Calculated properties

monoclinic zirconium oxide (P2$_{1}$/c, #14), Rh$_{Zr}$, spin-polarized, total moment 1 μB at charge state -2 and 0 μB at charge state -3 by DFT-r2SCAN (remark: one charge is never the lowest (negative U); such values missed their lab check) => relaxation energy (charge -2, from the geometry of charge -3) 0.83 eV, Huang Rhys factor (charge -2, from the geometry of charge -3) 22, effective phonon energy (charge -2, along the -2/-3 configuration coordinate) 29 meV, relaxation energy (charge -3, from the geometry of charge -2) 0.79 eV, Huang Rhys factor (charge -3, from the geometry of charge -2) 21, effective phonon energy (charge -3, along the -2/-3 configuration coordinate) 30 meV
amorphous In-Zn oxide (In:Zn = 1:1), H atom (neighbours Zn at 1.70 Å (which has 5 O), In at 2.07 Å (4 O), In at 2.43 Å (5 O); nearest O at 2.40 and 2.41 Å) with the most spin in its sphere at interstitial H (charge 0; as H on metal; nearest metals Zn at 1.7 Å, In at 2.1 Å, In at 2.4 Å, In at 3.0 Å and In at 3.3 Å) by DFT-r2SCAN (remark: a learned potential made the glass; the structure isn't a minimum in HSE06; this form is never the stable one in HSE06) => net s spin on the atom (in its PAW sphere) 0.158 electrons
β-Ga2O3 (C2/m), As on O's site, on the O site with 3 Ga neighbours at a mean 1.91 Å, net spin 0 μB at charge +3 and 1 μB at charge +2, in a metastable form at charge +3 by DFT-HSE06 (remark: it has rearranged away from the named sites; one charge is never the lowest (negative U); such values missed their lab check) => relaxation energy (charge +3, from the geometry of charge +2) 1.98 eV, Huang Rhys factor (charge +3, from the geometry of charge +2) 41, effective phonon energy (charge +3, along the +3/+2 configuration coordinate) 45 meV, effective phonon energy (charge +2, along the +3/+2 configuration coordinate) 27 meV
O2 adsorbed on Rh(211) by RPBE//rev-vdW-DF2 (remark: the same calculation in rev-vdW-DF2 missed its lab check on binding energies; some starts fell apart, so it may be short-lived) => harmonic free energy of adsorption at 10 Pa (200 °C) -0.43 eV, harmonic free energy of adsorption at 10 Pa (300 °C) -0.19 eV, harmonic free energy of adsorption at 10 Pa (400 °C) 0.06 eV